DFT results

crystal & system & observed & theory & result \\
\hline
MnP-type nickel monosilicide & (0 0 1) face, 11.0-Å-thick slab & NiSi (Pnma): work function = 4.84 eV (approximate value) & PBE & work function 4.4 eV \\
B2 NiGa & neutral V$_\text{Ga}$, 32-atom supercell & - & BLYP & density of states within about 0.4 eV of the Fermi level 0.506 states/eV per atom \\